Calculated properties

Compound	Symmetry	Method	Remark	Formation energy [eV per atom]	experiment
cubic perovskite caesium cadmium fluoride	-	PBEsol	-	-2.4	-
In5P2As3	#44	PBEsol+D3(BJ)	doubtful: it includes the strain energy of another functional's geometry	-0.1	-
H12CuSiN2O6	P-1	r²SCAN+D3(BJ)	-	-1.1	-
In2Sb2Se3Te3	#44	PBEsol	-	-0.2	-
BiNaLi2	#225	RPBE	-	-0.5	-
Cd6S5Se	#156	WC	-	-0.6	-
Hg5Cd2Se7	#160	WC	-	-0.4	-
HgLiC12	#191	r2SCAN	-	-0.1	-
Na4Fe3NiO8	R-3m	PBE+U	-	-1.7	-
Ca2ZnGe3H2	Pm	r2SCAN	doubtful: it includes the strain energy of another functional's geometry	-0.4	-
HgZnS2	P3m1	PBEsol	-	-0.5	-
ε-tantalum(III) nitride	#189	PET-OMat-S (machine-learned potential)	-	-1.2	TaN (phase not stated): formation enthalpy = -1.2998 eV/atom (298.15 K)